Simulation summary

A W atom occupying an Al lattice site (W_Al) in YAG (yttrium aluminum garnet) (lattice site of multiplicity 16 and Wyckoff letter a, bonded to 6 O, bond lengths averaging 1.92 Å) was studied in DD-RSH-CAM (remark: spin-orbit coupling matters here, and is left out; less sure for a partly filled d or f shell; the host's gap may be too wide), where its ε(+3/+2) − E_v equals 3.39 eV, its E_c − ε(+3/+2) equals 4.69 eV, its ε(+2/+1) − E_v equals 4.36 eV, its E_c − ε(+2/+1) equals 3.73 eV, its ε(+1/0) − E_v equals 5.38 eV and its E_c − ε(+1/0) equals 2.71 eV.
A Co atom occupying a Zr lattice site (Co_Zr) in monoclinic zirconium dioxide (most favourable atomic arrangement for each defect charge) was studied in DD-r2SCAN (remark: not checked against measurements), where its ε(-1/-2) − E_v equals 2.47 eV, its ∂(ε(-1/-2) − E_VBM)/∂P equals 28 meV/GPa and its pressure derivative of the (-1/-2) level depth below the conduction-band minimum equals -26 meV/GPa.
An interstitial Cr atom (Cr_i) in greenockite (cadmium sulphide) was studied in r2SCAN+rVV10 with HSE06 band edges (remark: a lower state may be missing; less sure for a partly filled d or f shell), where its ε(+2/+1) − E_v equals 1.18 eV and its E_c − ε(+2/+1) equals 1.05 eV.
An interstitial Ru atom (Ru_i) in α-aluminium fluoride was studied in DD-RSH-CAM (remark: a lower state may be missing; less sure for a partly filled d or f shell; the carriers may be the host's own; a charge may not be stable; the host's gap may be too wide; the guest may have taken a host atom's site; this method missed its lab check), where its ε(+4/+3) − E_v equals 3.17 eV and its E_c − ε(+4/+3) equals 12.35 eV.